First-principles data

Crystal & Method & Remark & Result \\
\hline
I4/mmm Ba2SnO4(001) on Fd-3m C(100) & r²SCAN+rVV10 & - & shortest nearest-neighbor distance across the interface 2.99 Å \\
V2GaC MAX phase & r2SCAN meta-GGA & - & enthalpy of formation -0.6 eV atom⁻¹ \\
cubic Ti2C & r2SCAN meta-GGA & - & magnetic moment per atom 0.0 μB per atom \\
film of Ti (0001) [P6_3/mmc] on Be (0001) [P6_3/mmc] & r²SCAN+rVV10 & - & separation work 4.18 J/m2; shortest nearest-neighbor distance across the interface 2.32 Å; contact potential -0.792 eV \\
film of Au (111) [Fm-3m] on TiS2 (0001) [P-3m1] & r²SCAN+rVV10 & this method failed a lab check: work of separation & separation work 0.967 J/m2 \\
ZnSe/Zn0.3125Cd0.1875Mg0.5Se interface, coherently strained to (001)-oriented CdS & HSE06+SOC & - & conduction band discontinuity ΔE_c (positive if higher in Zn0.3125Cd0.1875Mg0.5Se) 0.0765 eV; valence band discontinuity ΔE_v (positive if higher in ZnSe) 0.499 eV; theoretical E_g(ZnSe) 2.05 eV; theoretical E_g(Zn0.3125Cd0.1875Mg0.5Se) 2.63 eV \\
CuInS2 (101) [I-42d] with a NaErS2 (0001) [R-3m] overlayer & r²SCAN+rVV10 with HSE06 band edges & 4f levels left out & valence band discontinuity ΔE_v (positive if higher in NaErS2) 1.17 eV; conduction band discontinuity ΔE_c (positive if higher in NaErS2) 3.12 eV \\
RbLuO2 (10-14) [R-3m] with a SrIn2O4 (101) [Pnma] overlayer, fit 2 & r²SCAN+rVV10 with HSE06 band edges & - & valence band discontinuity ΔE_v (positive if higher in SrIn2O4) -0.272 eV; conduction band discontinuity ΔE_c (positive if higher in SrIn2O4) -1.95 eV \\